DFT results

formula, space group, functional, remark, result
NaErO2, I41/amd, LDA+U, -, net magnetic moment 0.75 μB per atom
trigonal C5 Nb2 Ru1 W2, #156, PBEsol, without LO-TO splitting, highest zone-center phonon frequency 735 cm⁻¹
tetragonal Cd1 Co1 S2, #115, rVV10, not the ground state, volume 21.1 Å³ per atom
monoclinic Mg1 Pb2 S3 Se1 Sn1, #6, r2SCAN, -, highest zone-centre vibration of the computed cell 237.5 cm⁻¹; energy of mixing from MgPb2SnS4 and MgPb2SnSe4 in the P2/m structure 1.572 meV/atom
monoclinic Bi1 La3 O3, #12, SevenNet-l3i5+D3(BJ) (machine-learned potential), without LO-TO splitting, highest zone-center phonon frequency 432 cm⁻¹
rhombohedral Ge7 S2 Se1 Te4, #160, PBEsol, doubtful: the gap is so narrow that the bands may be inverted, hole mass (harmonic mean over directions) 0.569 m_e
monoclinic Ca2 Hf1 P2 Sb2 Zr1, #10, HSE06, -, density of states within about 0.4 eV of the Fermi level 0.117 states/eV per atom; energy of mixing from Ca2HfZrSb4 and Ca2HfZrP4 in the P2/m structure 116.5 meV/atom
tetragonal Al2 Ni1 Rh1, #119, r²SCAN+rVV10, -, formation energy -0.71 eV per atom